First-principles data

When AsHHgO5Zn in Pnma is calculated with r2SCAN, the electron density of states mass is 0.40 m_e, the effective density of conduction states at 300 K is 6.3e+18 per cm³, the distance to the next conduction band is 1.96 eV, the hole mass is 3.2 m_e, the hole density of states mass is 3.0 m_e and the effective density of valence states at 300 K is 1.3e+20 per cm³.
We ran r2SCAN on GeHf2N in P6_3/mmc and found that its field gradient Vzz (Hf) is 2.10 ×10²¹ V/m², its field gradient's asymmetry (Hf) is 0.00, its quadrupole coupling size (Hf) is 171 MHz, its highest NQR line (Hf) is 36.6 MHz, its field gradient Vzz (Ge) is -15.7 ×10²¹ V/m² and its field gradient's asymmetry (Ge) is 0.00.
When Au2Cu4Pd3 in C2/m is calculated with r2SCAN, the resistivity times mean free path along worst axis is 16.2 ×10⁻¹⁶ Ω m².
We ran r2SCAN on L12 CrPd3 in Pm-3m and found that its mean Bader basin volume (Cr) is 10.7 Å³ and its mean Bader basin volume (Pd) is 16.1 Å³.
We ran r²SCAN+U on CuMg30MnO32 in P4/mmm and found that its mean Bader charge (Cu) is 1.13 e, its mean Bader charge (Mg) is 1.74 e, its mean Bader charge (Mn) is 1.47 e and its mean Bader charge (O) is -1.72 e.
When Ba2Ga2Mg in C2/m is calculated with r2SCAN, the permittivity at 633 nm (ε1) is 3.4 and the permittivity at 633 nm (ε2) is 17.
We ran r2SCAN on Hf6PdSn2 in P-62m and found that its reflectance (450 nm) is 48 %, its reflectance (550 nm) is 52 %, its reflectance (633 nm) is 56 % and its reflectance (650 nm) is 57 %.
When Ag2Br2ITl in P2_1/m is calculated with r²SCAN+rVV10, the mean Bader charge (Tl) is 0.70 e, the mean Bader charge (Ag) is 0.36 e, the mean Bader charge (I) is -0.30 e and the mean Bader charge (Br) is -0.56 e.
We ran HSE06 on Co3Mn3S8 in R-3m and found that its theoretical gap of one spin is 1.75 eV.
When Mg2Nb2O8Sn in C2/c is calculated with r2SCAN, the energy of formation is -2.7 eV per atom.
When Bi3O6Sc in P2_1/c is calculated with r2SCAN, the energy above hull is 72 meV/atom, the cohesive energy is 4.65 eV/atom, the density is 8.71 g/cm³ and the formation energy with spin-orbit coupling is -1.718 eV/atom.
When Cs2PmTbO4 in P2/m is calculated with r2SCAN, the electron density of states mass is 0.55 m_e, the effective density of conduction states at 300 K is 1e+19 per cm³, the distance to the next conduction band is 0.15 eV, the hole mass is 2.3 m_e, the hole density of states mass is 5.0 m_e and the effective density of valence states at 300 K is 2.8e+20 per cm³.